Calculated properties

compound	symmetry	system	theory	remark	lattice thermal conductivity at 300 K (1e21 defects/cm³) [W/(m K)]
3C-SiC	F-43m	Zn_C, +1 charge state with 3 unpaired e⁻, excluding scattering by free carriers	r2SCAN + T-matrix and Boltzmann transport	this method missed its lab check on dopants that give free carriers; the defect's scattering is probably a little low; leaves out scattering by the defect's spin or reorientation; may not be converged in the phonon mesh; rough, as it's largely extrapolated to long waves	82.1